A sheet of ScSb3Se4Te2 (+3% uniaxial strain in its plane, at right angles to a shortest lattice vector) was studied in LAK, where its hole mass (harmonic mean over directions) equals 0.548 m_e. Within hybrid DFT (HSE06), Rb2SBr4 (space group I4/mmm) (remark: doubtful: two programs disagree under PBEsol) is found to have a hole mass (harmonic mean over directions) of 6.920 m_e. C16H11IO (space group P1) was studied in EV93, where its hole mass (harmonic mean over directions) equals 2.605 m_e. Sr₂TeSe₂ (space group I4/mmm) (at 3 GPa) was studied in vdW-DF-cx, where its hole mass (harmonic mean over directions) equals 0.472 m_e. Within DFT (PBEsol), InAl₅As₅Sb (space group Cm) (on the lattice of InAl5P5Sb) is found to have a hole mass (harmonic mean over directions) of 0.235 m_e. 1T-HfS2 (space group P-3m1) was studied in optB88-vdW, where its hole mass (harmonic mean over directions) equals 0.771 m_e. chalcopyrite copper aluminum ditelluride (-2.25% uniaxial strain along [001], other dimensions held) was studied in DFT (PBEsol), where its hole mass (harmonic mean over directions) equals 0.243 m_e, its energy relative to the unstrained cell equals 3.562 meV/atom and its uniaxial stress, positive in tension equals -1.846 GPa. TaNbI6Br2 (space group C2) (+0.75% uniaxial strain along [010]) was studied in HSE06+D3 (remark: doubtful), where its hole mass (harmonic mean over directions) equals 0.761 m_e. WInO₄ (space group P-3m1) (-1% biaxial strain in the (10-10) plane) was studied in DFT (PBEsol) (remark: doubtful), where its hole mass (harmonic mean over directions) equals 2.465 m_e. Within r2SCAN+rVV10, ordered Sc₀.₂₅Ga₀.₅Al₀.₂₅N (space group Pm) (at 6 GPa) (remark: doubtful) is found to have a hole mass (harmonic mean over directions) of 1.119 m_e. Within DFT (PBEsol), BaLa₂O₄ (space group Cmcm) (-0.75% uniaxial strain along [100]) is found to have a hole mass (harmonic mean over directions) of 1.723 m_e, an energy relative to the unstrained cell of 0.549 meV/atom and a uniaxial stress, positive in tension of -1.199 GPa. Within SCAN, ordered MgSe₀.₁₂₅Te₀.₈₇₅ (space group Pmm2) (+1.5% uniaxial strain along [010]) is found to have a hole mass (harmonic mean over directions) of 0.491 m_e, an energy relative to the unstrained cell of 0.849 meV/atom and a uniaxial stress, positive in tension of 0.571 GPa.